DFT results

formula  system  functional  remark  result
Al(Me-amd)(CH3)2 adsorbed on Rh(111)  Me-amd: N,N'-dimethylacetamidinate  detailed balance with unit sticking on optB88-vdW//rev-vdW-DF2  the same calculation in rev-vdW-DF2 missed its lab check on binding energies; some starts fell apart, so it may be short-lived  log10 k_des (s⁻¹) at 300 °C -0.2; log10 k_des (s⁻¹) at 400 °C 2.9
CH3CHCH2 on the (100) surface of iridium  -  detailed balance with unit sticking on rev-vdW-DF2  this method missed its lab check on binding energies  log10 k_des (s⁻¹) at 200 °C 0.0; log10 k_des (s⁻¹) at 300 °C 3.0; log10 k_des (s⁻¹) at 400 °C 5.1
Al(dmap)(CH3)2 adsorbed on Al-terminated Ni2Al3(10-11)  dmap: 1-dimethylamino-2-propoxide  detailed balance with unit sticking on r2SCAN+rVV10//rev-vdW-DF2  the same calculation in rev-vdW-DF2 missed its lab check on binding energies  log10 k_des (s⁻¹) at 200 °C 1.6; log10 k_des (s⁻¹) at 300 °C 4.5; log10 k_des (s⁻¹) at 400 °C 6.5
Al(C2H5)2Cl adsorbed on Al/Cu-terminated θ-CuAl2 (101) slab  -  detailed balance with unit sticking on optB88-vdW//rev-vdW-DF2  the same calculation in rev-vdW-DF2 missed its lab check on binding energies  log10 k_des (s⁻¹) at 200 °C 1.5; log10 k_des (s⁻¹) at 300 °C 4.2; log10 k_des (s⁻¹) at 400 °C 6.1
CH3Br adsorbed at the Si-terminated ZrSi2(021) surface, indexed with c < a < b  -  detailed balance with unit sticking on rev-vdW-DF2  this method missed its lab check on binding energies  log10 k_des (s⁻¹) at 200 °C 9.6; log10 k_des (s⁻¹) at 300 °C 10.5; log10 k_des (s⁻¹) at 400 °C 11.1
SiHF3 adsorbed on the Si-terminated HfSi(210) surface (b < c < a)  -  detailed balance with unit sticking on rev-vdW-DF2  this method missed its lab check on binding energies; some starts fell apart, so it may be short-lived  log10 k_des (s⁻¹) at 200 °C 6.1; log10 k_des (s⁻¹) at 300 °C 7.9; log10 k_des (s⁻¹) at 400 °C 9.2
atomic Cl adsorbed on Al/Cu-terminated η2-CuAl(001) (axes b < c < a)  -  detailed balance with unit sticking on RPBE//rev-vdW-DF2  the same calculation in rev-vdW-DF2 missed its lab check on binding energies  log10 k_des (s⁻¹) at 200 °C -25.3; log10 k_des (s⁻¹) at 300 °C -18.4; log10 k_des (s⁻¹) at 400 °C -13.7
Co(acac)3 adsorbed on Co/Si-terminated CoSi2(110)  acac: acetylacetonate  detailed balance with unit sticking on optB88-vdW//rev-vdW-DF2  the same calculation in rev-vdW-DF2 missed its lab check on binding energies  log10 k_des (s⁻¹) at 200 °C 1.4; log10 k_des (s⁻¹) at 300 °C 5.2; log10 k_des (s⁻¹) at 400 °C 7.8
AlF adsorbed on the Al-terminated NiAl(100) surface  -  detailed balance with unit sticking on optB88-vdW//rev-vdW-DF2  the same calculation in rev-vdW-DF2 missed its lab check on binding energies  log10 k_des (s⁻¹) at 200 °C -9.3; log10 k_des (s⁻¹) at 300 °C -4.9; log10 k_des (s⁻¹) at 400 °C -1.9
CHCCHCHCHO on the (111) surface of platinum  -  detailed balance with unit sticking on r2SCAN+rVV10//rev-vdW-DF2  the same calculation in rev-vdW-DF2 missed its lab check on binding energies  log10 k_des (s⁻¹) at 200 °C -21.7; log10 k_des (s⁻¹) at 300 °C -14.4; log10 k_des (s⁻¹) at 400 °C -9.3
RuF5 adsorbed on the Al/Ru-terminated RuAl(110) surface  -  detailed balance with unit sticking on RPBE//rev-vdW-DF2  the same calculation in rev-vdW-DF2 missed its lab check on binding energies  log10 k_des (s⁻¹) at 200 °C -22.0; log10 k_des (s⁻¹) at 300 °C -15.0; log10 k_des (s⁻¹) at 400 °C -10.2
MoO2Br2(ads) on the mixed Mo–Si termination of tetragonal MoSi2(110)  -  detailed balance with unit sticking on RPBE//rev-vdW-DF2  the same calculation in rev-vdW-DF2 missed its lab check on binding energies  log10 k_des (s⁻¹) at 200 °C -3.5; log10 k_des (s⁻¹) at 300 °C 0.3; log10 k_des (s⁻¹) at 400 °C 2.9
Al(Me-amd)Cl2 adsorbed on Al/Sc-terminated Al3Sc(111)  Me-amd: N,N'-dimethylacetamidinate  detailed balance with unit sticking on optB88-vdW//rev-vdW-DF2  the same calculation in rev-vdW-DF2 missed its lab check on binding energies; a pose with a barely broken bond is lower; some starts fell apart, so it may be short-lived  log10 k_des (s⁻¹) at 200 °C 2.7